Relaxed structures from a DFT study of Ca on Si's site in GeSi3 (P-4m2)

They can include metastable forms and reference structures, such as a clean host or a free molecule. Learned potentials proposed many of the starting structures, and made any amorphous part.

A periodic cell (CaGe12Si35, charge -2), relaxed in HSE06 with forces of up to 0.12 eV/Å left:
48
Lattice="-3.8855 -7.7711 -5.4926 3.8855 -7.7711 5.4926 -7.7711 3.8855 5.4926" pbc="T T T"
Si -1.953 -9.709 -2.739
Si -5.857 -5.904 -2.69
Si -1.942 -5.848 -2.693
Si -2.008 -11.702 -1.447
Si -5.849 -7.804 -1.356
Si -1.904 -7.779 -1.378
Si -1.873 -3.944 -1.361
Si -5.89 -3.98 -1.345
Ge -0.018 -15.404 0.031
Ge -3.866 -7.799 0.012
Ge -3.865 -3.892 -0.022
Ge -0.009 -7.688 0.089
Ge -7.809 -3.879 0.067
Ge 0.014 -3.792 0.093
Ca -0.043 -12.757 0.972
Si -3.884 -9.748 1.42
Si -7.757 -5.851 1.436
Si -3.852 -5.826 1.377
Si -3.843 -1.983 1.428
Si 0.019 -1.803 1.387
Si -0.032 -9.678 1.46
Si -0.005 -5.744 1.468
Si -7.764 -1.973 1.528
Si -5.821 -9.818 2.775
Si -1.973 -9.787 2.82
Si 1.911 -9.798 2.767
Si -5.778 -5.862 2.75
Si -1.953 -5.862 2.793
Si 1.924 -5.921 2.806
Si -5.777 -1.977 2.785
Si -1.899 -1.956 2.767
Si -5.865 -11.758 4.119
Si 1.974 -7.882 4.104
Si -5.752 -7.844 4.06
Si -1.932 -7.822 4.14
Si -5.848 -3.919 4.126
Si -1.937 -3.91 4.12
Si -5.834 -0.039 4.139
Ge -7.766 -6.646 4.671
Ge 0.041 -7.807 5.523
Ge -3.895 -3.913 5.528
Ge -3.874 -7.834 5.56
Ge 0.002 -3.951 5.552
Ge -3.885 -0.044 5.554
Si -3.925 -5.868 6.918
Si -0.011 -5.895 6.97
Si -3.907 -1.986 6.952
Si -1.969 -5.897 8.246

A periodic cell (CaGe12Si35), relaxed in HSE06:
48
Lattice="-3.8855 -7.7711 -5.4926 3.8855 -7.7711 5.4926 -7.7711 3.8855 5.4926" pbc="T T T"
Si -1.956 -5.811 -2.736
Si -6.746 -5.834 -2.06
Si -1.911 -11.64 -1.484
Si -1.864 -7.742 -1.417
Si -1.856 -3.906 -1.397
Si -5.819 -7.848 -1.323
Si -5.819 -3.814 -1.316
Ge -3.818 -11.642 -0.024
Ge -3.809 -7.759 -0.009
Ge -3.804 -3.879 -0.002
Ge -7.786 -3.843 0.067
Si 0.03 -9.759 1.377
Si -3.858 -9.711 1.374
Si -7.731 -5.841 1.394
Si -3.824 -5.817 1.382
Si 0.039 -5.832 1.398
Si -3.863 -1.956 1.419
Si 0.048 -1.874 1.363
Si -7.783 -1.909 1.479
Ca -0.696 -13.42 1.687
Si -5.788 -9.733 2.725
Si -1.92 -9.723 2.718
Si -9.688 -5.783 2.719
Si -5.762 -5.801 2.702
Si -1.895 -5.835 2.75
Si -1.894 -1.939 2.717
Si 1.95 -5.872 2.762
Si -5.807 -1.944 2.758
Si -5.709 -7.756 4
Si -5.781 -11.673 4.057
Si -1.893 -7.786 4.085
Si 1.978 -7.838 4.053
Si -5.791 -3.892 4.087
Si -1.889 -3.883 4.075
Si -5.798 -0.001 4.093
Ge -7.677 -7.621 5.253
Ge -3.839 -7.802 5.493
Ge 0.06 -7.821 5.483
Ge -7.732 -3.898 5.501
Ge -3.843 -3.9 5.48
Ge -7.727 0.025 5.524
Ge -3.894 -0.068 5.562
Si -0.065 -5.846 6.838
Si -3.9 -5.848 6.857
Si -3.881 -2.011 6.935
Si -5.82 -5.885 8.211
Si -1.971 -5.841 8.211
Ge -3.841 -3.871 10.889

A periodic cell (CaGe12Si35, charge +2), relaxed in HSE06:
48
Lattice="-3.8855 -7.7711 -5.4926 3.8855 -7.7711 5.4926 -7.7711 3.8855 5.4926" pbc="T T T"
Si -6.605 -5.901 -2.122
Si -1.936 -11.645 -1.468
Si -1.935 -7.769 -1.429
Si -1.929 -3.887 -1.413
Si -5.815 -7.905 -1.303
Si -5.83 -3.853 -1.295
Ge -3.834 -11.65 0.012
Ge -3.831 -7.77 0.017
Ge -3.83 -3.878 0.014
Ge -7.797 -3.856 0.06
Si -3.864 -9.716 1.398
Si 0.039 -9.71 1.444
Si -7.726 -5.843 1.389
Si -3.811 -5.821 1.381
Si 0.028 -5.829 1.407
Si -3.864 -1.96 1.433
Si -7.766 -1.92 1.448
Si 0.023 -1.898 1.375
Ca -0.77 -13.012 1.508
Si -5.806 -9.745 2.727
Si -1.938 -9.744 2.743
Si -9.691 -5.788 2.693
Si -5.753 -5.78 2.682
Si -1.9 -1.981 2.736
Si -9.699 -1.94 2.739
Si -1.895 -5.866 2.755
Si -5.803 -1.937 2.766
Si -5.63 -7.756 3.974
Si -5.801 -11.659 4.094
Si -1.88 -7.802 4.104
Si 2.006 -7.793 4.126
Si -5.77 -3.888 4.08
Si -1.891 -3.919 4.084
Si -5.804 0.001 4.095
Ge -7.624 -7.263 5.055
Ge -7.743 -3.872 5.434
Ge -7.693 -11.584 5.511
Ge -3.815 -7.781 5.518
Ge 0.061 -7.825 5.505
Ge -3.835 -3.899 5.492
Ge -7.752 0.005 5.479
Ge -3.9 -0.068 5.559
Si -0.071 -5.864 6.872
Si -3.885 -5.831 6.878
Si -3.886 -2.002 6.937
Si -5.785 -5.833 8.242
Si -1.975 -5.829 8.245
Si -5.813 -1.993 8.256

A periodic cell (CaGe12Si35, charge +2), relaxed in DD-RSH-CAM:
48
Lattice="-3.8855 -7.7711 -5.4926 3.8855 -7.7711 5.4926 -7.7711 3.8855 5.4926" pbc="T T T"
Si -2.062 -5.862 -2.891
Si -6.578 -5.858 -2.104
Si -1.942 -11.647 -1.465
Si -1.901 -3.931 -1.467
Si -1.904 -7.719 -1.449
Si -5.818 -7.875 -1.283
Si -5.761 -3.823 -1.328
Ge -3.829 -11.644 0.031
Ge -3.806 -7.758 0.005
Ge -11.572 -3.891 -0.005
Ge -7.762 -3.915 0.026
Ge -3.78 -3.885 0.006
Ca -0.799 -13.009 1.423
Si -3.853 -9.697 1.403
Si 0.041 -9.682 1.441
Si -7.725 -5.866 1.414
Si -3.805 -5.82 1.388
Si 0.024 -5.807 1.416
Si -3.844 -1.964 1.448
Si 0.036 -1.906 1.424
Si -7.785 -1.945 1.482
Si -5.801 -9.74 2.717
Si -1.924 -9.709 2.744
Si -9.676 -5.78 2.735
Si -5.743 -5.794 2.692
Si 1.949 -5.869 2.768
Si -1.894 -5.847 2.766
Si -5.806 -1.967 2.752
Si -1.896 -1.964 2.759
Si -5.631 -7.767 3.973
Si -5.788 -11.65 4.078
Si -1.884 -7.776 4.118
Si 1.989 -7.78 4.13
Si -5.777 -3.901 4.085
Si -1.884 -3.911 4.098
Si -5.811 -0.011 4.094
Ge -7.632 -7.226 5.036
Ge -3.825 -7.818 5.532
Ge 0.055 -7.818 5.535
Ge -3.838 -3.91 5.491
Ge -7.745 -3.849 5.452
Ge -7.769 0.012 5.466
Ge -3.918 -0.084 5.572
Si -3.907 -5.846 6.874
Si -0.089 -5.84 6.925
Si -3.891 -2.02 6.946
Si -5.788 -5.849 8.248
Si -2.018 -5.838 8.257

A periodic cell (CaGe12Si35, charge +1, net moment 1 μB), relaxed in DD-RSH-CAM with forces of up to 0.11 eV/Å left:
48
Lattice="-3.8855 -7.7711 -5.4926 3.8855 -7.7711 5.4926 -7.7711 3.8855 5.4926" pbc="T T T"
Si -2.067 -5.83 -2.818
Si -6.664 -5.897 -2.081
Si -1.941 -11.661 -1.487
Si -1.887 -7.728 -1.439
Si -1.885 -3.939 -1.425
Si -5.794 -7.898 -1.322
Si -5.826 -3.858 -1.293
Ge -3.828 -11.662 0.005
Ge -3.801 -7.779 0.002
Ge -3.803 -3.882 0.002
Ge -7.792 -3.849 0.084
Si -3.847 -9.725 1.396
Si 0.046 -9.738 1.421
Si -7.725 -5.852 1.401
Si -3.811 -5.829 1.378
Si 0.027 -5.823 1.401
Si -3.859 -1.972 1.445
Si 0.05 -1.877 1.396
Ca -0.787 -13.079 1.542
Si -7.816 -1.921 1.509
Si -5.795 -9.761 2.716
Si -1.917 -9.76 2.739
Si -9.673 -5.779 2.73
Si -5.748 -5.802 2.689
Si -1.886 -1.985 2.735
Si -1.896 -5.878 2.754
Si 1.944 -5.891 2.76
Si -5.817 -1.956 2.758
Si -5.633 -7.779 3.964
Si -5.785 -11.673 4.083
Si -1.888 -7.817 4.1
Si 1.993 -7.826 4.089
Si -5.779 -3.903 4.081
Si -1.888 -3.931 4.077
Si -5.801 -0.016 4.094
Ge -7.638 -7.36 5.069
Ge -7.71 -11.601 5.465
Ge -3.824 -7.81 5.528
Ge 0.062 -7.841 5.501
Ge -7.738 -3.884 5.468
Ge -3.837 -3.904 5.486
Ge -7.748 0.032 5.497
Ge -3.885 -0.072 5.55
Si -0.075 -5.872 6.877
Si -3.895 -5.842 6.873
Si -3.889 -2.012 6.942
Si -5.792 -5.882 8.238
Si -1.982 -5.847 8.238

A periodic cell (CaGe12Si35), relaxed in DD-RSH-CAM:
48
Lattice="-3.8855 -7.7711 -5.4926 3.8855 -7.7711 5.4926 -7.7711 3.8855 5.4926" pbc="T T T"
Si -2.024 -5.806 -2.745
Si -6.821 -5.892 -2.012
Si -1.944 -11.67 -1.506
Si -5.774 -7.871 -1.376
Si -1.869 -7.746 -1.428
Si -1.872 -3.927 -1.385
Si -5.875 -3.857 -1.277
Ge -3.83 -11.663 -0.027
Ge -7.736 -7.82 0.028
Ge -3.803 -7.779 -0.009
Ge -3.829 -3.876 0.002
Ge -7.816 -3.792 0.111
Si 0.043 -9.777 1.4
Si -3.85 -9.733 1.379
Si -7.722 -5.827 1.384
Si -3.82 -5.831 1.379
Si 0.033 -5.828 1.403
Si -3.87 -1.959 1.432
Si 0.055 -1.839 1.358
Si -7.813 -1.882 1.526
Ca -0.784 -13.154 1.714
Si -5.788 -9.775 2.715
Si -1.922 -9.778 2.727
Si -9.673 -5.781 2.71
Si -5.761 -5.812 2.695
Si -1.881 -1.974 2.707
Si -1.899 -5.878 2.75
Si -5.815 -1.954 2.769
Si -5.654 -7.793 3.97
Si -5.794 -11.688 4.088
Si 2.005 -7.861 4.057
Si -1.883 -7.832 4.081
Si -5.775 -3.909 4.085
Si -1.891 -3.918 4.055
Si -5.785 -0.022 4.089
Ge -7.661 -7.489 5.118
Ge -7.732 -11.501 5.454
Ge -3.819 -7.79 5.515
Ge 0.075 -7.836 5.47
Ge -7.729 -3.896 5.48
Ge -3.831 -3.889 5.486
Ge -7.72 0.048 5.52
Si -0.04 -5.871 6.835
Si -3.87 -5.832 6.873
Si -3.881 -1.995 6.937
Si -5.79 -5.902 8.212
Si -1.926 -5.857 8.225
Si -5.82 -2.022 8.244

A periodic cell (CaGe12Si35, charge -1, net moment 1 μB), relaxed in DD-RSH-CAM:
48
Lattice="-3.8855 -7.7711 -5.4926 3.8855 -7.7711 5.4926 -7.7711 3.8855 5.4926" pbc="T T T"
Si -1.967 -5.796 -2.729
Si -6.928 -5.835 -1.955
Si -1.898 -11.638 -1.494
Si -5.805 -7.832 -1.377
Si -1.854 -7.737 -1.425
Si -1.863 -3.907 -1.388
Si -5.845 -3.817 -1.327
Ge -3.817 -11.648 -0.052
Ge -3.812 -7.769 -0.024
Ge -3.826 -3.864 -0.005
Ge -7.782 -3.794 0.081
Si 0.038 -9.789 1.366
Si -3.848 -9.722 1.371
Si -7.721 -5.826 1.368
Si -3.831 -5.819 1.377
Si 0.042 -5.83 1.397
Si -3.86 -1.942 1.422
Si 0.067 -1.853 1.352
Si -7.792 -1.877 1.502
Ca -0.765 -13.455 1.846
Si -5.785 -9.745 2.717
Si -1.909 -9.732 2.714
Si -9.666 -5.778 2.709
Si -5.771 -5.81 2.703
Si -1.899 -5.842 2.74
Si -1.877 -1.941 2.705
Si 1.947 -5.879 2.766
Si -5.806 -1.938 2.758
Si 1.991 -7.852 4.042
Si -5.726 -7.773 3.999
Si -5.769 -11.675 4.056
Si -1.897 -7.796 4.066
Si -5.784 -3.889 4.074
Si -1.893 -3.885 4.051
Si -5.779 -0.006 4.078
Ge -7.684 -7.725 5.302
Ge -7.721 -11.568 5.412
Ge -3.843 -7.788 5.49
Ge 0.065 -7.814 5.461
Ge -7.721 -3.908 5.501
Ge -3.839 -3.895 5.481
Ge -3.864 -0.067 5.539
Ge -7.712 0.037 5.519
Si -0.023 -5.843 6.818
Si -3.877 -5.842 6.869
Si -3.886 -2.008 6.941
Si -5.813 -5.894 8.201
Si -1.918 -5.842 8.2

A periodic cell (CaGe12Si35, charge -2), relaxed in DD-RSH-CAM with forces of up to 0.11 eV/Å left:
48
Lattice="-3.8855 -7.7711 -5.4926 3.8855 -7.7711 5.4926 -7.7711 3.8855 5.4926" pbc="T T T"
Si -1.95 -9.709 -2.738
Si -5.846 -5.912 -2.697
Si -1.955 -5.852 -2.701
Si -2.003 -11.705 -1.45
Si -5.848 -7.808 -1.36
Si -1.904 -7.779 -1.385
Si -5.889 -3.986 -1.353
Si -1.874 -3.949 -1.369
Ge -0.018 -15.393 0.038
Ge -3.864 -7.799 0.012
Ge -3.865 -3.892 -0.024
Ge -0.009 -7.685 0.089
Ge -7.808 -3.878 0.066
Ge 0.012 -3.788 0.093
Ca -0.046 -12.736 0.971
Si -3.886 -9.747 1.426
Si -7.755 -5.849 1.439
Si -3.852 -5.826 1.381
Si -3.841 -1.983 1.433
Si 0.022 -1.798 1.392
Si -0.034 -9.678 1.465
Si -0.006 -5.74 1.476
Si -7.768 -1.974 1.536
Si -5.823 -9.822 2.777
Si -1.975 -9.79 2.822
Si 1.909 -9.801 2.767
Si -5.778 -5.863 2.753
Si -1.955 -5.864 2.795
Si 1.925 -5.925 2.809
Si -5.778 -1.977 2.784
Si -1.897 -1.958 2.766
Si -5.867 -11.761 4.116
Si 1.977 -7.886 4.101
Si -5.756 -7.848 4.059
Si -1.933 -7.824 4.137
Si -5.848 -3.918 4.12
Si -1.934 -3.912 4.115
Si -5.835 -0.039 4.133
Ge -7.766 -6.633 4.665
Ge 0.043 -7.807 5.523
Ge -3.895 -3.912 5.527
Ge -3.876 -7.835 5.563
Ge 0.005 -3.951 5.553
Ge -3.885 -0.044 5.553
Si -3.927 -5.868 6.924
Si -0.007 -5.896 6.975
Si -3.909 -1.985 6.957
Si -1.968 -5.898 8.245

A periodic cell (CaGe12Si35), relaxed in DD-RSH-CAM:
48
Lattice="-3.8855 -7.7711 -5.4926 3.8855 -7.7711 5.4926 -7.7711 3.8855 5.4926" pbc="T T T"
Si -1.97 -5.814 -2.75
Si -6.759 -5.833 -2.048
Si -1.907 -11.64 -1.484
Si -1.863 -7.739 -1.424
Si -1.857 -3.909 -1.408
Si -5.818 -7.846 -1.331
Si -5.817 -3.814 -1.324
Ge -3.816 -11.642 -0.025
Ge -3.808 -7.758 -0.011
Ge -3.802 -3.877 -0.003
Ge -7.782 -3.845 0.07
Si 0.031 -9.762 1.381
Si -3.855 -9.711 1.377
Si -7.73 -5.843 1.4
Si -3.823 -5.815 1.385
Si 0.038 -5.828 1.402
Si -3.863 -1.956 1.426
Si 0.051 -1.872 1.373
Si -7.786 -1.909 1.486
Ca -0.716 -13.417 1.69
Si -5.787 -9.731 2.721
Si -1.918 -9.722 2.718
Si -9.684 -5.783 2.724
Si -5.76 -5.801 2.702
Si -1.893 -1.94 2.718
Si 1.947 -5.87 2.764
Si -1.895 -5.834 2.75
Si -5.809 -1.945 2.758
Si -5.703 -7.756 3.992
Si -5.773 -11.669 4.05
Si -1.893 -7.785 4.079
Si 1.977 -7.835 4.05
Si -5.792 -3.893 4.083
Si -1.888 -3.883 4.07
Si -5.798 -0.002 4.087
Ge -7.669 -7.629 5.256
Ge -3.838 -7.803 5.496
Ge 0.059 -7.822 5.485
Ge -7.733 -3.898 5.504
Ge -3.842 -3.901 5.479
Ge -7.729 0.028 5.522
Ge -3.894 -0.07 5.562
Si -0.064 -5.845 6.843
Si -3.9 -5.848 6.862
Si -3.884 -2.012 6.941
Si -5.819 -5.885 8.212
Si -1.971 -5.841 8.212
Ge -3.835 -3.876 10.887

A periodic cell (CaGe12Si35, charge +2, net moment 2 μB), relaxed in DD-RSH-CAM:
48
Lattice="-3.8855 -7.7711 -5.4926 3.8855 -7.7711 5.4926 -7.7711 3.8855 5.4926" pbc="T T T"
Si -6.615 -5.9 -2.113
Si -1.934 -11.646 -1.472
Si -1.933 -7.767 -1.438
Si -1.928 -3.892 -1.425
Si -5.811 -7.905 -1.31
Si -5.828 -3.853 -1.299
Ge -3.833 -11.651 0.011
Ge -3.827 -7.769 0.016
Ge -3.826 -3.877 0.013
Ge -7.797 -3.858 0.063
Si -3.863 -9.716 1.401
Si 0.04 -9.713 1.45
Si -7.726 -5.845 1.397
Si -3.81 -5.82 1.386
Si 0.027 -5.827 1.411
Si -3.865 -1.96 1.44
Si 0.024 -1.893 1.378
Ca -0.78 -13 1.511
Si -7.773 -1.92 1.458
Si -5.806 -9.746 2.725
Si -1.937 -9.745 2.742
Si -9.692 -5.79 2.694
Si -5.751 -5.781 2.683
Si -1.899 -1.982 2.733
Si -9.72 -1.943 2.726
Si -1.895 -5.867 2.756
Si 1.955 -5.88 2.765
Si -5.805 -1.937 2.767
Si -5.624 -7.759 3.967
Si -5.8 -11.658 4.09
Si -1.879 -7.804 4.099
Si 2.011 -7.794 4.123
Si -5.772 -3.889 4.077
Si -1.89 -3.919 4.078
Si -5.804 0.002 4.09
Ge -7.62 -7.262 5.051
Ge -7.745 -3.873 5.439
Ge -7.689 -11.573 5.517
Ge -3.813 -7.783 5.52
Ge 0.063 -7.828 5.504
Ge -3.835 -3.899 5.491
Ge -7.753 0.008 5.479
Ge -3.898 -0.068 5.559
Si -0.068 -5.865 6.875
Si -3.884 -5.831 6.883
Si -3.888 -2.003 6.944
Si -5.783 -5.834 8.242
Si -1.973 -5.829 8.246

A periodic cell (CaGe12Si35, charge +2), relaxed in DD-RSH-CAM:
48
Lattice="-3.8855 -7.7711 -5.4926 3.8855 -7.7711 5.4926 -7.7711 3.8855 5.4926" pbc="T T T"
Si -6.609 -5.888 -2.107
Si -1.94 -11.653 -1.459
Si -1.922 -3.917 -1.459
Si -1.907 -7.743 -1.44
Si -5.809 -7.893 -1.306
Si -5.802 -3.841 -1.313
Ge -3.831 -11.649 0.02
Ge -3.815 -7.761 0.004
Ge -11.571 -3.873 0.005
Ge -3.805 -3.887 0
Ge -7.775 -3.88 0.05
Si -3.856 -9.705 1.392
Si -7.727 -5.852 1.407
Si -3.808 -5.821 1.383
Si 0.028 -5.82 1.413
Si -3.848 -1.967 1.435
Si 0.034 -1.909 1.414
Ca -0.763 -12.984 1.511
Si 0.039 -9.69 1.452
Si -7.769 -1.926 1.472
Si -9.774 -1.975 2.641
Si -5.8 -9.735 2.716
Si -1.933 -9.731 2.745
Si -9.678 -5.792 2.726
Si -5.746 -5.793 2.688
Si -1.899 -1.981 2.745
Si -1.894 -5.86 2.76
Si -5.8 -1.957 2.753
Si -5.636 -7.763 3.978
Si -5.786 -11.642 4.083
Si -1.886 -7.793 4.11
Si 1.988 -7.769 4.134
Si -5.774 -3.897 4.079
Si -1.884 -3.922 4.09
Si -5.811 -0.007 4.092
Ge -7.635 -7.243 5.053
Ge -7.741 -3.863 5.444
Ge -3.824 -7.794 5.53
Ge 0.049 -7.819 5.526
Ge -3.837 -3.9 5.485
Ge -7.774 0 5.458
Ge -3.908 -0.066 5.557
Si -3.901 -5.828 6.876
Si -0.084 -5.846 6.903
Si -3.885 -2.005 6.933
Si -5.785 -5.836 8.252
Si -2.004 -5.829 8.255
Si -5.813 -1.98 8.253
